Simulation summary

[ωB97M-V without VV10//ωB97X-D3(BJ)] gaseous InMe(CF3), name: methyl(trifluoromethyl)indium: permanent electric dipole moment = 3.36 D
[RPBE on r2SCAN geometries] W in Im-3m, Ga on W's site at the coherent twin boundary on (112) (remark: not checked against measurements): E_seg at the site nearest the fault plane, negative for binding = 0.048 eV, minimum segregation energy among sites near the fault, negative if attractive = -0.299 eV
[HSE06 on r2SCAN+rVV10 geometries] freestanding (11-20)-oriented α-Al2O3 (corundum structure, R-3c) film 3 cation layers thick, Miller indices referred to a 4.8 × 4.8 × 13.0 Å cell, clean surface (remark: not checked against measurements; it may have no barrier to the lower form; only metastable; the k-mesh can miss a band edge): average ionization potential of the two surfaces = 8.00 eV, Eea averaged over the two sides = 3.04 eV, calculated energy gap (counting any surface states) = 5.0 eV
[ωB97X-D3(BJ)] gaseous Zn(OAc)⁻, singlet, rearranged, anion of: (acetato)zinc: net Hirshfeld charge on the Zn atom = -0.27 e
[ωB97M(2) with measured sublimation enthalpies] conversion of PtF6(g) + 3 H2(g) into elemental Pt(s) + 6 HF(g) (remark: the same calculation in ωB97M-V missed its lab check): change in enthalpy on reaction, ΔH, at 298 K = -10.77 eV
[r2SCAN] bixbyite In2O3, V_O–C_O complex, defect charge of 0 (remark: such values missed their lab check, which had only other elements): initial-state In 3d core-level binding-energy shift relative to the perfect crystal (single atom 1.8 Å from the defect center, lower value of the 2 inequivalent sites at that distance) = -0.19 eV, In 3d BE(defective) − BE(pristine), initial state only, single atom, higher-valued of 2 kinds of site at 1.8 Å from the defect centre = 0.01 eV, In 3d XPS binding energy shift from the pristine host (initial-state approximation, one atom 3.0 Å away from the defect center) = -0.28 eV, In 3d XPS binding energy shift from the pristine host (initial-state approximation, one atom 3.1 Å away from the defect center) = -0.33 eV, initial-state In 3d core-level binding-energy shift relative to the perfect crystal (single atom 3.3 Å from the defect center, lower value of the 2 inequivalent sites at that distance) = 0.53 eV, In 3d BE(defective) − BE(pristine), initial state only, single atom, higher-valued of 2 kinds of site at 3.3 Å from the defect centre = 0.65 eV
[HSE06 on r2SCAN+rVV10 geometries] sphalerite-type Al0.67Sc0.33N with Lu occupying 12.5% of the cation sublattice, zero pressure, one Al26Sc16Lu6N48 SQS (remark: not checked against measurements): valence-band maximum relative to that of the wurtzite phase, aligned at the anions = -0.17 eV, conduction-band offset relative to the wurtzite phase, aligned at the anions = -0.73 eV
[transition-state theory on rev-vdW-DF2//r2SCAN+rVV10] clean Mo(110), reaction Mo(PhEt)2 → C16H19Mo* + H* (by C-H scission; Mo(PhEt)2 = bis(ethylbenzene)molybdenum) at a full inhibitor layer of 3-hexyne (bound by hexyne → C6H9* + ½ H2; 3.3 per nm²), less one molecule per cell,, 1.54 nm² supercell, gas pressure 10 Pa (remark: not checked against measurements; a structure isn't fully relaxed; with estimated vibrations): log10 of the reactive sticking probability at 250 °C = -4.7
[transition-state theory on rev-vdW-DF2//r2SCAN+rVV10] SiO2 (amorphous, dried, strained exposed Si, 1.4 free OH/nm²), reaction PH3 → PH2* + H* (with the H going to the surface's O, opening one of the surface's Si-O bonds), 1.45 nm² supercell, gas pressure 10 Pa (remark: this method missed its lab check on sticking probabilities; one patch of a glass that a learned potential made; the product can fall back, so it assumes a further step that takes 1 s; the slab has a lower form): log₁₀ of the net reaction rate per surface site (s⁻¹) at 150 °C, side reactions ignored = -3.5, log₁₀ of the net reaction rate per surface site (s⁻¹) at 250 °C, side reactions ignored = -2.7, log₁₀ of the net reaction rate per surface site (s⁻¹) at 350 °C, side reactions ignored = -3.4, log₁₀ of the net reaction rate per surface site (s⁻¹) at 450 °C, side reactions ignored = -4.4
[HSE06 on r2SCAN+rVV10 geometries] polar orthorhombic (Pca21) HfO2, (101) film at 0% biaxial strain, uniform polarization reversal with oxygen crossing the cation planes, through Pbcm: calculated energy gap (at the transition state) = 5.9 eV
[scalar-relativistic r2SCAN] isolated neutral In–La diatomic system, lowest-lying state found, classical elastic scattering, repulsive part of the interaction, In initially at rest, vs. La lab kinetic energy (remark: not checked against measurements): nuclear stopping cross-section εn at an incident energy of 221 eV = 642 eV Å², nuclear stopping cross-section εn at an incident energy of 663 eV = 1200 eV Å², nuclear stopping cross-section εn at an incident energy of 2210 eV = 2280 eV Å², nuclear stopping cross-section εn at an incident energy of 6629 eV = 3680 eV Å²
[ωB97M-V//ωB97X-D3(BJ)] the gas-phase dissociation AlH2I⁺ → AlH2 + I⁺ (remark: not checked against measurements): dissociation energy at 0 K = 4.50 eV